Calculated properties

Within RPBE, the Pd_W defect in bcc wolfram (remark: the same calculation in PBEsol missed its lab check) is found to have a one third of the trace of the isotropic elastic dipole tensor, Tr(P)/3 (positive if the defect expands the lattice) of -0.5 eV.